- Y4SiGeS2 [I-4m2, tetragonal]: rev-vdW-DF2 formation energy -1.62 eV per atom